Simulation summary

clean (110) surface of RuAl, Co atom (bonded to 6 C, and to 2 Al and 2 Ru of the surface) of intact adsorbed CoCp2, at a coverage of 1.00/nm²
functional: RPBE ΔSCF on r²SCAN+rVV10 geometries
remark: not checked against measurements; partly dissociated, with a bond stretched by over 18%; at best metastable, as a reacted form is lower; less sure for a transition metal in a compound
core-level Co 2p3/2 binding-energy shift (relative to Co bonded to 7 C in gaseous CoCp(CO)2, after adding the adsorbate-free surface's work function): -3.12 eV

S_Sc substitutional defect at the coincidence-site interface of Al₃Sc(111) and Ta-terminated WC-structured TaN(0001), one solute atom per 0.87 nm², with TaN strained -1.6% and -1.6% to fit a 1:4 surface-cell match at 0° rotation
functional: PBEsol
remark: not checked against measurements; an idealized interface, with no sites tried inside the TaN
solute segregation energy to the energetically preferred site from a substitutional site in bulk Al₃Sc (negative if bound): -1.56 eV

amorphous Ga-Zn mixed oxide with a molar Ga-to-Zn ratio of 1:5, H atom (neighbours Zn at 1.68 Å (which has 3 O), Zn at 1.83 Å (4 O); nearest O at 2.45 and 2.61 Å) at interstitial H (charge 0; as H on metal; nearest metals Zn at 1.7 Å, Zn at 1.8 Å, Zn at 3.0 Å, Zn at 3.1 Å and Zn at 3.3 Å)
functional: HSE06 on r²SCAN geometries
remark: a learned potential made the glass; this form is never the stable one in HSE06
s-channel spin population in the atom's projector augmented-wave sphere: 0.171 electrons

intermetallic Rh₃Ga₅ (P-1, no. 2), r2SCAN-relaxed structure, a < b < c
functional: PBEsol
average Fermi velocity: 3.18 ×10⁵ m/s

diamond cubic Si (Fd-3m), Pt on Si's site next to interstitial O, charge -1, spin 1/2, about Cs symmetry, nucleus: Si with 4 Si at 2.32 to 2.37 Å, 3.86 Å from the atom with the most spin, mean of 2 alike
functional: DD-PBE0 on HSE06 geometries
remark: sensitive to the k-mesh; the isotropic part lacks core polarization
²⁹Si Fermi contact term: -25.2 MHz
anisotropic ²⁹Si hyperfine constant b (A∥ = a + 2b): -2.88 MHz

tetragonal (P42/nmc) HfO2 with Sc on 6.25% of the cation sites and compensating vacancies on 1.56% of the O sites, stress-free, one quasi-random Hf30Sc2O63 cell
functional: HSE06 on r²SCAN+rVV10 geometries
remark: not checked against measurements
HOMO energy relative to the polar Pca2_1 phase, anion-aligned: -0.11 eV
conduction-band offset relative to the polar Pca21 phase (anion-aligned): 0.64 eV

two H sitting in one O vacancy of amorphous In-Ga oxide having In:Ga = 1:1
functional: DD-PBE0
remark: a learned potential made the glass; not checked against measurements
standard deviation among sites of the energy per H to fill the vacancy from gaseous H₂, empty vacancy at q = 0, filled vacancy at q = 0, Fermi level at the conduction band edge: 0.19 eV
standard deviation among sites of the energy per H to fill the vacancy from gaseous H₂, empty vacancy at q = +2, filled vacancy at q = 0, Fermi level at the conduction band edge: 0.41 eV

aqueous acid–base equilibrium [TiF₃(OH)(H₂O)₂] ⇌ [TiF₃(OH)₂]⁻ + H⁺ + H₂O
functional: ωB97M-V/SMD//B3LYP-D4 with 12 explicit outer waters plus a DLPNO-CCSD(T) correction found without them
remark: the same calculation in ωB97M-V/SMD missed its lab check; the method's mean absolute error on like measurements is 1.9 log units
pK_a at 25 °C: 5.6

elementary step CCHCHCC* + * → CHCHCC* + C* on Mo(111)
functional: harmonic transition-state theory on optB88-vdW//rev-vdW-DF2
remark: the same calculation in rev-vdW-DF2 missed its lab check on barriers; a much lower path may exist
log10(kf/s⁻¹) at 200 °C: -0.1
log10(kf/s⁻¹) at 300 °C: 2.3
log10(kf/s⁻¹) at 400 °C: 3.9
common logarithm of the rate constant of the back reaction in s⁻¹ per site, at 300 °C and unit coverages: 2.8

electron-impact fragmentation of SFCl gas into the cation SCl⁺ and the atomic anion F⁻
functional: r²SCAN-D4//ωB97X-D3(BJ)
remark: not checked against measurements
0 K thermochemical limit for the reaction: 9.66 eV

amorphous Al₂O₃ with 7.2×10¹⁴ OH/cm², tricarbonyl(cycloheptatriene)molybdenum adsorbed on a full inhibitor layer of ethanol (bound by EtOH + OH* → C2H5O* + H2O; 5.4 per nm²), less one molecule per cell,, 1.11 nm² slab cell, gas phase at 10 Pa
functional: transition-state theory on ωB97M-V//r²SCAN+rVV10
remark: not checked against measurements; one patch of a glass that a learned potential made; the slab has a lower form; with estimated vibrations
log10 of the equilibrium fractional coverage by the intact molecule at 250 °C, ignoring reactions: -5.7

amorphous InGaZnO4 of low density (4.75 g/cm³), O atom (bonded to 2 Ga and 1 Zn at 1.80 to 1.99 Å), defect-free, quenched sample 4
functional: r²SCAN with semicore states
remark: such values missed their lab check; a learned potential made the glass
C_Q (e²qQ/h) of ¹⁷O: 5.83 MHz